DFT results

## scandium niobate (ScNbO4) (#12), biaxial ε_∥ = +2.4%, (001) plane
HSE06 results
volume: 14.1 Å³ per atom